At the HISS level, H interstitial in amorphous In-Ga-Zn-O (In:Ga:Zn = 5:1:6) (Fermi level at the conduction band minimum, against ½H2) (remark: a learned potential made the glass; not checked against measurements) shows a standard deviation over samples of the lowest formation energy among all sites, charge +1 of 0.17 eV and a standard deviation among samples of the energy of formation at the energetically most favourable site for charge -1, considering only hydridic H at charge -1 of 0.20 eV. At the r²SCAN level, interstitial hydrogen in amorphous InGaZnO4 (Fermi level at the conduction band minimum, against ½H2) (remark: a learned potential made the glass; not checked against measurements) shows a standard deviation over samples of the lowest formation energy among all sites, charge +1 of 0.08 eV and a standard deviation among samples of the energy of formation at the energetically most favourable site for charge -1, considering only hydridic H at charge -1 of 0.13 eV.